First-principles data

Q: What does r2SCAN+rVV10 give for the reaction P(SiH3)3(g) → P(SiH3)2* + SiH3* (dissociative adsorption) at two neighbouring rebonded atoms at a step's foot (bare Si and bare Si) on otherwise H-terminated Si(001)-(2×1) with rebonded SB steps (4.73 nm² cell) (remark: not checked against measurements)?
A: The adsorption energy of the reactant before it reacts (negative values mean binding) is -1.52 eV and the energy change on going from the separated reactants to the product is -2.87 eV.

Q: What does RPBE//r2SCAN+rVV10 give for the etch step F2(g) → F (on a further Si) + F (on its neighbour Si and a further Ge), with the surface's Si-Ge parted (the first reaction of F2 near the Si-Ge dimer bond of (*Ge)(*GeF)(*Si)SiF) on Si₀.₅Ge₀.₅(100)-(2×1) with one F per dimer atom (at a site where one Si atom starts bonded to F at 1.59, Si at 2.36, Ge at 2.39, Ge at 2.47 Å, 1.22 nm² cell) (remark: not checked against measurements; one random arrangement of the alloy)?
A: The ΔE_ads before reaction (negative if bound) is 0.26 eV and the energy change from the separated reactants to the product is -4.69 eV.

Task: estimate the HSE06-D3(BJ)//r2SCAN+rVV10 result for the etch step (*O)2SiF2 + H2O(g) → (*O)SiF2(OH) + *OH (H2O breaking the Si-O back bond) on amorphous SiO2 with 4.1 OH per nm² (at a site where one Si atom starts bonded to F at 1.58, F at 1.58, O at 1.59, O at 1.61 Å, 1.45 nm² cell) (remark: not checked against measurements; one patch of a glass that a learned potential made; one site of one small amorphous model; the reference surface relaxed to a lower form; the surface is metastable, as it has a lower form).
Answer: ΔE_ads before reaction (negative if bound) -0.36 eV, energy change from the separated reactants to the product -0.22 eV and best-site reaction energy, ΔE_r, with the separated reactants as the zero of energy -0.42 eV

Task: estimate the HSE06-D3(BJ)//r2SCAN+rVV10 result for the reaction O-H* + AlEt3 → O-AlEt2* + C2H6 (first ligand exchange) on OH-covered a-HfO₂ with 6.7 OH nm⁻² (1.19 nm² cell) (remark: not checked against measurements; one patch of a glass that a learned potential made).
Answer: adsorption energy of the reactant before it reacts (negative values mean binding) -2.14 eV, energy of reaction between isolated reactants and isolated products -3.36 eV, energy change from the separated reactants to the separated products, at the energetically preferred site found -3.61 eV, reaction energy ΔE, separated reactants → adsorbed products (before desorption) -3.76 eV and desorption energy of the gas-phase product 0.40 eV

Task: estimate the rev-vdW-DF2//r2SCAN+rVV10 result for the reaction Si3H8(g) → Si2H5* + SiH3* (dissociative adsorption) at two bonded surface atoms (bare Ge and bare Ge) on hydrogen-passivated germanium (110) surface outside the reaction site (1.36 nm² cell) (remark: not checked against measurements).
Answer: adsorption energy of the reactant before it reacts (negative values mean binding) -0.48 eV and energy change on going from the separated reactants to the product -1.57 eV

Task: estimate the RPBE//r2SCAN+rVV10 result for the reaction N-H* + SiPh(OMe)3 → N-SiPh(OMe)2* + MeOH (first ligand exchange) on β-Si₃N₄(0001) terminated with 6.0 NH₂ and 6.0 NH groups per nm² (1.50 nm² cell) (remark: not checked against measurements).
Answer: adsorption energy of the reactant before it reacts (negative values mean binding) 0.30 eV, energy of reaction between isolated reactants and isolated products 0.62 eV, energy change from the separated reactants to the separated products, at the energetically preferred site found 0.69 eV, reaction energy ΔE, separated reactants → adsorbed products (before desorption) 0.67 eV and desorption energy of the gas-phase product -0.05 eV

Q: What does rev-vdW-DF2//r2SCAN+rVV10 give for the reaction GeH4(g) + Cl* → H* + GeH3Cl(g) (exchange with a surface group; the two bonds swap partners) at a surface Si atom on Cl-covered Si(001)-2×1, with one P atom just under the site (2.36 nm² cell) (remark: not checked against measurements)?
A: The adsorption energy of the reactant before it reacts (negative values mean binding) is -0.13 eV, the energy of reaction between isolated reactants and isolated products is 0.25 eV and the reaction energy ΔE, separated reactants → adsorbed products (before desorption) is 0.38 eV.